DFT results

| crystal | space group | case | theory | remark | result |
|---|---|---|---|---|---|
| the reaction AlBrI* → AlBr* + I* on Al-terminated Al3Ti(110) | - | - | r2SCAN+rVV10//rev-vdW-DF2 | the same calculation in rev-vdW-DF2 missed its lab check; the top lies below the separated reactants or products | forward activation barrier from the adsorbed reactant 0.24 eV |
| amorphous InGaZnO4 (cooled at 3 K/ps) | - | O atom (neighbours Zn at 1.92 Å (which has 4 O), Zn at 1.96 Å (4 O), In at 2.27 Å (5 O), In at 2.27 Å (6 O); 2.49 Å from the defect) at an O vacancy (charge +2; the missing O was bonded to 2 In and 1 Zn; nearest metals In at 2.2 Å, Zn at 2.5 Å, Ga at 2.9 Å, In at 3.4 Å and Zn at 3.5 Å) | r2SCAN with half a core hole | such values missed their lab check; a learned potential made the glass | O K-edge XAS onset shift vs. the same atom in the defect-free structure 0.11 eV; centre-of-gravity shift of the O K-edge absorption spectrum with respect to the same atom in the defect-free cell -0.13 eV |
| electron-attachment-induced fragmentation of vapor-phase GaBr2 into GaBr⁻ and neutral Br | - | - | B2GP-PLYP-D3(BJ)//ωB97X-D3(BJ) | not checked against measurements | thermodynamic threshold energy at 0 K 1.28 eV |
| amorphous WO3 with 4.1 × 10¹⁴ OH/cm² (model of W native oxide) | - | trimethoxy(propyl)silane adsorbed, 1.46 nm² supercell | r2SCAN+rVV10 | not checked against measurements; one patch of a glass that a learned potential made | non-dissociative adsorption energy (negative if bound) -1.26 eV |
| baddeleyite-type hafnium oxide | - | H_i–H_i center, charge +1, spin 1/2, about C1 symmetry, nucleus: Hf with 7 O at 2.05 to 2.24 Å, 3.33 Å from the atom with the most spin | DD-PBE0 on HSE06 geometries | hardly checked against measurements for such a metal; this charge is never the stable one; the orbital term is left out, and may be large; the isotropic part lacks core polarization | ¹⁷⁷Hf Fermi contact hyperfine interaction 16.8 MHz; ¹⁷⁷Hf anisotropic hyperfine parameter b (A∥ = a + 2b) -0.88 MHz |
| Ni(100) + 12.5 N/nm² (adsorbed on the bare surface) | - | 0.96 nm² surface cell | rev-vdW-DF2//r2SCAN+rVV10 | a lower structure may exist; a rebuilt layer, which a real surface needn't reach; its electronic state is in doubt; r2SCAN+rVV10 missed its lab check on level shifts; the slab may be too thin | WF 5.05 eV; shift in work function (ΔΦ) caused by the surface modification -0.14 eV |
| amorphous SiO2 with 4.1 OH per nm² | - | bis(ethylcyclopentadienyl)ruthenium adsorbed on a full inhibitor layer of acetic acid (bound by AcOH + OH* → C2H3O2* + H2O; 3.4 per nm²), less one molecule per cell,, 1.45 nm² cell | HSE06-D3(BJ)//r2SCAN+rVV10 | not checked against measurements; one patch of a glass that a learned potential made; the slab has a lower form | non-dissociative adsorption energy (negative if bound) -0.85 eV |
| gaseous bis(1-dimethylamino-2-propoxo)nickel (Ni(dmap)2) | - | O atom (bonded to C and Ni; one of 2 alike), free molecule | RPBE ΔSCF on r2SCAN+rVV10 geometries | its lab check passed, but lacked some of these elements | O 1s core ionization energy (vacuum-level reference, calibrated using one measured peak) 535.07 eV; O 1s binding energy shift relative to O bonded to 2 H in gas-phase H2O -4.83 eV |
| thermal ALD cycle for TaSi2 on the Si-terminated (10-12) face of TaSi2 (first half-cycle Ta((CH3)3CN)(N(CH3)2)3, second half-cycle SiH2I2) | - | doses: 10 Pa for 2 s then 100 Pa for 10 s, with 5 s purges | a mean-field microkinetic model on rev-vdW-DF2 (worse than guessing on published processes) | this model missed its lab check; growth from the precursor alone may be false; the model has no sink for the precursor's carbon, so any that stays limits growth; some by-products' volatility is assumed; saturation is unsure, as dense layers rebuild the surface; no growth of TaSi2, with solid Si3N4 favoured; that may be false, as this functional puts deposition too far uphill | net growth per cycle (GPC) of Si at 100 °C 0.00 atoms/nm²; net growth per cycle (GPC) of Ta at 100 °C 0.00 atoms/nm²; net growth per cycle (GPC) of Si at 200 °C 0.00 atoms/nm²; net growth per cycle (GPC) of Ta at 200 °C 0.00 atoms/nm² |
| pair of neutral Al and Pb atoms in vacuum | - | most stable electronic state found, E = 0 for the dissociated atoms | scalar-relativistic Hartree-Fock | not checked against measurements; lacks spin-orbit coupling, which matters here | E_int at R = 1 Å 138.0 eV; E_int at R = 1.1 Å 89.51 eV; E_int at R = 1.2 Å 59.44 eV; E_int at R = 1.3 Å 40.27 eV; E_int at R = 1.4 Å 27.68 eV; E_int at R = 1.5 Å 19.16 eV |
| diamond cubic silicon | - | N_i–As_Si center, charge +1, spin 1/2, about C1 symmetry, nucleus: Si with 4 Si at 2.37 to 2.46 Å, 3.3 Å from the atom with the most spin | DD-PBE0 on HSE06 geometries | this charge is never the stable one; the isotropic part lacks core polarization | isotropic hyperfine constant a(²⁹Si) -98.4 MHz; anisotropic part b of the silicon-29 hyperfine interaction (where A∥ = a + 2b) -3.63 MHz |
| monoclinic Ca5Pt2 | No. 15 | crystal structure from r²SCAN, cell edges b, c, a in order of increasing length | r2SCAN + SOC | - | average Fermi velocity 3.57 ×10⁵ m/s |
| rock-salt-structured MgO with Mg-site Sr substitution (2 in 16 f.u.) | - | one quasi-random cell, stress-free, space group Fmmm | PBEsol | not checked against measurements | lowest Γ-point optical phonon frequency (32-atom cell, no LO-TO splitting) 138 cm⁻¹; highest zone-centre optical phonon frequency in the 32-atom cell without LO-TO splitting 622 cm⁻¹ |
| zincblende gallium arsenide | No. 216 | Be_Ga | DD-RSH-CAM | - | nearest-neighbour distance dNN of Be (neighbour: As), charge -1 2.28 angstrom; beryllium displacement from the lattice site in the -1 charge state 0.06 angstrom |
| amorphous phase of In-Ga-Zn-O with 1:4:1 cation stoichiometry | - | O atom (bonded to 2 Ga and 1 Zn; 2.93 Å from the defect) at an O vacancy holding two H (charge 0; as two H on metals; the missing O was bonded to 3 Ga; nearest metals Ga at 1.8 Å, Ga at 2.0 Å, Ga at 2.4 Å, Ga at 2.8 Å and Zn at 3.2 Å) | LAK on r2SCAN geometries | such values missed their lab check; a learned potential made the glass | C_Q (e²qQ/h) of ¹⁷O 4.06 MHz |
| amorphous phase of In-Ga-Zn-O with 1:3:6 cation stoichiometry | - | O atom (bonded to 4 Zn; 2.96 Å from the defect) at an O vacancy (charge +2; the missing O was bonded to 4 Zn; nearest metals Zn at 2.2 Å, Zn at 2.3 Å, Zn at 2.5 Å, Zn at 2.6 Å and Zn at 2.7 Å) | LAK on r2SCAN geometries | such values missed their lab check; a learned potential made the glass | C_Q (e²qQ/h) of ¹⁷O 3.26 MHz |
| Sc3As2 | Pnma | r2SCAN structure, axes b < a < c | HSE06 + Boltzmann transport with a constant relaxation time | the same calculation in r2SCAN missed its lab check on Hall coefficients for a constant mean free path; the mean Hall coefficient's sign depends on the scattering that is assumed; so anisotropic that a polycrystal's value can lie far from the mean | ordinary RH at 295 K (H ∥ a, low-field limit, negative if electron-like) -1.26 ×10⁻¹⁰ m³/C; weak-field ordinary Hall coefficient at 295 K with the magnetic field along the b axis 13.8 ×10⁻¹⁰ m³/C; low-field ordinary RH (295 K, H ∥ c) 0.003 ×10⁻¹⁰ m³/C; ordinary RH at 295 K (low-field limit, directional average, negative if electron-like) 4.19 ×10⁻¹⁰ m³/C |
| cubic magnesium oxide (MgO) | No. 225 | O recoil, 184-atom simulation box at 0 K, 6 bonded Mg neighbours, impulse along [-0.24 -0.73 1] at 37° to the direction towards one of them, O atom 2.9 Å forward along the recoil axis and 0.7 Å off it | r2SCAN molecular dynamics | - | maximum PKA displacement at a recoil energy of 11.9 eV 1.36 angstrom; maximum PKA displacement at a recoil energy of 17.2 eV 1.85 angstrom; maximum PKA displacement at a recoil energy of 20.6 eV 2.27 angstrom; maximum PKA displacement at a recoil energy of 22.6 eV 2.83 angstrom; maximum PKA displacement at a recoil energy of 24.8 eV 3.31 angstrom |
| V_O in TaN(001)/a-HfO2/TaN(001) with 4.8 additional O/nm² | - | site in the amorphous HfO2 film with 3 Hf bonds, 4.1 Å from the electrode's outermost plane at interface 1, 8.0×10¹³ cm⁻² | LAK | one site in one model; includes a wider rearrangement of the stack; only its sign was checked against measurements | ΔΦe, positive for increasing effective work function -0.26 eV |
| polar orthorhombic (Pca21) ZrO2 with Y on 6.25% of the cation sites and Nb on 6.25% of the cation sites | - | film orientation (001), biaxial strain -2%, one Zr28Y2Nb2O64 SQS, switching path: uniform, via tetragonal | r2SCAN+rVV10 | - | volume per cation site at the transition state 33.18 Å3; calculated bandgap energy (at the transition state) 3.70 eV |
| copper (111) (clean starting surface, added fluorine coverage 9.1 nm⁻²) | - | recoil ejection of CuF from the surface, kick along the outward normal to the group CuF as a whole with ligands that it shared with its neighbours, which has 9 Cu-Cu, 1 Cu-F and 2 F-Cu bonds to the surface and whose Cu lies 1.33 Å below the highest atom, 0.66 nm² cell at 0 K, one trajectory after a recoil of 6.213 eV | r2SCAN molecular dynamics | may be off, as the trajectory didn't conserve energy well | upward displacement of the CuF after 14.7 fs 0.540 angstrom; upward displacement of the CuF after 29.21 fs 1.03 angstrom; upward displacement of the CuF after 46.89 fs 1.56 angstrom; upward displacement of the CuF after 64.09 fs 2.01 angstrom; upward displacement of the CuF after 85.97 fs 2.53 angstrom; upward displacement of the CuF after 112.09 fs 3.05 angstrom |
| bare Ru(0001) | - | tetrakis(dimethylamido)hafnium adsorbed on a full inhibitor layer of methoxytrimethylsilane (bound by SiMe3(OMe) → SiC4H11O* + ½ H2; 2.5 per nm²), 1.57 nm² cell | optB88-vdW//r2SCAN+rVV10 | not checked against measurements | non-dissociative adsorption energy (negative if bound) -0.89 eV |
| the gas-phase abstraction CrO2Cl2 + H → CrO2Cl + HCl | - | - | CCSD(T)//ωB97X-D3(BJ) | the same calculation in ωB97M-V missed its lab check on activation energies; its basis overbinds saddles with such heavy atoms, so the barrier is probably too low | activation enthalpy at 298 K relative to the separated reactants on the doublet surface 26.0 kJ mol⁻¹ |
| orthorhombic IrGa2 | No. 63 | r2SCAN-relaxed structure, a < c < b | PBEsol | - | ballistic-limit conductance per cross-sectional area, current crossing the (001) plane 0.200 ×10¹⁵ S/m²; ballistic-limit conductance per cross-sectional area, current crossing the (100) plane 0.587 ×10¹⁵ S/m²; ballistic-limit conductance per cross-sectional area, current crossing the (010) plane 0.189 ×10¹⁵ S/m²; ballistic-limit conductance per cross-sectional area, current crossing the (110) plane 0.564 ×10¹⁵ S/m²; ballistic-limit conductance per cross-sectional area, current crossing the (101) plane 0.556 ×10¹⁵ S/m²; ballistic-limit conductance per cross-sectional area, current crossing the (011) plane 0.190 ×10¹⁵ S/m² |